First-principles data

Calculations on HfIn2Tl [I-4m2, #119] with DFT-HSE06 yield a min. optical phonon freq. at Γ (imag. as negative) of 49.48 cm⁻¹.
With DFT-PBEsol, we obtain for YScIn2N4 [P4/mmm, #123] (remark: doubtful: two programs disagree under PBEsol) a min. optical phonon freq. at Γ (imag. as negative) of -91.20 cm⁻¹.
With PET-OMat-S (machine-learned potential), we obtain for Ta2Si3C4Ge [R3m, #160] (at 6 GPa) a min. optical phonon freq. at Γ (imag. as negative) of 38.14 cm⁻¹.
With GFN1-xTB (tight binding), we obtain for Pt8Ag [I4/mmm, #139] (lattice parameters set to Pt8Cu values) a min. optical phonon freq. at Γ (imag. as negative) of 78.71 cm⁻¹.
With PET-OMAD-S (machine-learned potential), we obtain for VW4 [R-3m, #166] a min. optical phonon freq. at Γ (imag. as negative) of 154.8 cm⁻¹.
With DFT-r2SCAN, we obtain for Cd2Sc3InO8 [R-3m, #166] ((0001) biaxial strain, ε = -3.6%) a min. optical phonon freq. at Γ (imag. as negative) of 90.74 cm⁻¹, an average high-frequency dielectric constant of 4.210, a directionally averaged long-wavelength refractive index of 2.052 and a Δn (n_e − n_o) of 0.071.
With AM05, we obtain for NaAgTe [F-43m] a min. optical phonon freq. at Γ (imag. as negative) of 76.43 cm⁻¹.
With PET-MAD-S 1.6 (machine-learned potential), we obtain for K2HfBrI5 [I4mm] a min. optical phonon freq. at Γ (imag. as negative) of -37.50 cm⁻¹.
Calculations on MgIn2P2 [R-3m, #166] with DFT-PBEsol yield a min. optical phonon freq. at Γ (imag. as negative) of 63.10 cm⁻¹.
Calculations on Zr2AuCd [P4mm, #99] with DFT-PBEsol yield a min. optical phonon freq. at Γ (imag. as negative) of 103.9 cm⁻¹, a phonon-induced electrical resistivity parallel to the basal plane at 300 K of 21.29 micro-ohm cm, a phonon-limited resistivity along the c axis at 300 K of 60.07 micro-ohm cm, an EPC constant λ of 0.274 and an electron mean free path (EMFP) at 300 K of 7.817 nm.
Calculations on SnSiO4 [P222_1, #17] with MACE-MPA-0 (machine-learned potential) yield a min. optical phonon freq. at Γ (imag. as negative) of 21.20 cm⁻¹.
Calculations on Mg2SnS3O [Cm, #8] with DFT-HSE06 yield a min. optical phonon freq. at Γ (imag. as negative) of 84.99 cm⁻¹.
Calculations on CdZn3S3Se [R3m, #160] (applied [0001]–[11-20] shear of +1.5%) with DFT-r2SCAN yield a min. optical phonon freq. at Γ (imag. as negative) of 41.23 cm⁻¹.
With SOGGA11, we obtain for B3N2P [Imm2] a min. optical phonon freq. at Γ (imag. as negative) of 346.7 cm⁻¹.
With DFT-PBEsol, we obtain for YIn3GaN5 [R3m, #160] (lattice parameters set to ScIn3GaN5 values) a min. optical phonon freq. at Γ (imag. as negative) of 29.88 cm⁻¹.
Calculations on NaBeN [Cmce, #64] with PET-OMat-S (machine-learned potential) yield a min. optical phonon freq. at Γ (imag. as negative) of 80.46 cm⁻¹.
With MACE-MPA-0 (machine-learned potential), we obtain for Ti2Nb2Ru [R-3m] a min. optical phonon freq. at Γ (imag. as negative) of 153.2 cm⁻¹.
Calculations on Zr2Te [P6_3/mmc, #194] with DFT-PBEsol yield a min. optical phonon freq. at Γ (imag. as negative) of 68.77 cm⁻¹.
With MACE-MPA-0 (machine-learned potential), we obtain for NbMo3 [Fm-3m, #225] a min. optical phonon freq. at Γ (imag. as negative) of 199.4 cm⁻¹.
With DFT-PBEsol, we obtain for RbBrF2 [R-3m, #166] ((0001) biaxial strain, ε = -0.75%) a min. optical phonon freq. at Γ (imag. as negative) of 66.90 cm⁻¹, an average high-frequency dielectric constant of 2.181, a directionally averaged long-wavelength refractive index of 1.477 and a Δn (n_e − n_o) of 0.200.
With DFT-PBEsol, we obtain for BaZnBiBr [R-3m, #166] a min. optical phonon freq. at Γ (imag. as negative) of 13.05 cm⁻¹.
Calculations on KAlSiO4 [I-4, #82] ((110) biaxial strain, ε = +1.2%) with DFT-PBEsol yield a min. optical phonon freq. at Γ (imag. as negative) of 76.95 cm⁻¹, an average high-frequency dielectric constant of 2.369 and a directionally averaged long-wavelength refractive index of 1.539. In the lab, unstrained KAlSiO4 (kaliophilite) shows a refractive index of 1.532 (at 589 nm).
Calculations on Fe2P2O7 [C2/m, #12] with DFT-r2SCAN (remark: doubtful: the run may have ended in a false, metastable or unconverged electronic or spin state) yield a min. optical phonon freq. at Γ (imag. as negative) of -1043 cm⁻¹.
With MACE-MPA-0 (machine-learned potential), we obtain for Os2S5 [C2/m, #12] a min. optical phonon freq. at Γ (imag. as negative) of 56.16 cm⁻¹.
With DFT-PBEsol, we obtain for Ba2ScO3Cl [P4/nmm, #129] a min. optical phonon freq. at Γ (imag. as negative) of 42.41 cm⁻¹, an average high-frequency dielectric constant of 4.139, a directionally averaged long-wavelength refractive index of 2.034 and a Δn (n_e − n_o) of -0.011.
Calculations on Ag2NiCu [P4/mmm, #123] with DFT-PBEsol yield a min. optical phonon freq. at Γ (imag. as negative) of 103.6 cm⁻¹.
Calculations on Y2ZnPt3 [R-3m, #166] (lattice parameters set to Y2ZnNi3 values) with PET-OMat-S (machine-learned potential) yield a min. optical phonon freq. at Γ (imag. as negative) of 46.45 cm⁻¹.
Calculations on Y2In2GaN5 [R-3m, #166] with PET-OMAD-S (machine-learned potential) yield a min. optical phonon freq. at Γ (imag. as negative) of 56.47 cm⁻¹.
Calculations on B7N4P3 [I-4m2, #119] with DFT-r2SCAN yield a min. optical phonon freq. at Γ (imag. as negative) of 191.7 cm⁻¹, an average lattice thermal conductivity at 300 K of 96.81 W/mK, a lattice thermal conductivity perpendicular to the c axis at 300 K of 117.2 W/mK and a Tr(κ_L)/3 at 300 K with zero isotopic mass variance of 104.7 W/mK.
With DFT-r2SCAN, we obtain for NaCaLaF6 [P3, #143] (under biaxial strain of -3% in the (0001) plane, other dimensions fixed) a min. optical phonon freq. at Γ (imag. as negative) of 99.30 cm⁻¹, an average high-frequency dielectric constant of 2.408, a directionally averaged long-wavelength refractive index of 1.552 and a Δn (n_e − n_o) of 0.026.
Calculations on Rh2CdHg3 [Cmmm] (+1.5% uniaxial strain along [010]) with PET-OMat-S (machine-learned potential) yield a min. optical phonon freq. at Γ (imag. as negative) of 51.40 cm⁻¹.
With DFT-r2SCAN, we obtain for SrAl2Te4 [I422, #97] a min. optical phonon freq. at Γ (imag. as negative) of 40.55 cm⁻¹, an average lattice thermal conductivity at 300 K of 1.431 W/mK, a lattice thermal conductivity perpendicular to the c axis at 300 K of 0.815 W/mK, a c-axis component of the lattice thermal conductivity tensor at 300 K of 2.664 W/mK and a Tr(κ_L)/3 at 300 K with zero isotopic mass variance of 1.445 W/mK.